Calculated properties

(2×1)-reconstructed Ge(100) surface with each dimer atom capped by a single H, band of the symmetric Si-C stretch of CH3 bonded to Si (one mode per cell) at the reacting site after the step Ge-H* + SiMe3(NMe2) → Ge-SiMe3* + HNMe2, cell covering 1.3 square nanometres; rev-vdW-DF2 (remark: not checked against measurements; the product may have lower forms); out-of-plane IR intensity per cell 6.4 km/mol
cubic In3AlAs4 (P-43m), interstitial O, ordered alloy, chemical potentials referenced to the elemental phases; r²SCAN+rVV10 with HSE06 band edges (remark: a lower state may be missing; not checked against measurements); ΔHf (EF = E_VBM + Eg/2) -1.88 eV; favored charge state for the Fermi level at the gap center 0.00 e
a-Si:H with 10 at.% H (H12Si108 model), reaction Si-Si + H2O → Si-OH + H-Si of one molecule with one Si-Si bond, for a typical Si–Si bond of 2.35 Å, with 4 Si neighbors on the attacked atom and 4 on the leaving atom, whose other bonds make angles of 98°, 100° and 102° with this bond; r²SCAN on r²SCAN+rVV10 geometries (remark: not checked against measurements; a learned potential made the glass; some cells of the glass have a lower form); encounter complex energy relative to the infinitely separated molecule and glass 1.32 eV
amorphous In-Ga-Zn oxide (In:Ga:Zn = 2:1:1), O atom (bonded to 2 In and 2 Zn; 2.83 Å from the defect) at interstitial H (charge -1; as a hydroxyl; nearest metals Ga at 2.3 Å, Zn at 2.5 Å, In at 2.7 Å, In at 2.8 Å and Zn at 2.8 Å); LAK on r²SCAN geometries (remark: such values missed their lab check; a learned potential made the glass; it may ionize in a larger cell; metals trap two of the electrons, and in HSE06 such forms are almost never as stable as charge +1; includes a lasting rearrangement of the glass); ¹⁷O NMR quadrupolar coupling parameter C_Q -2.15 MHz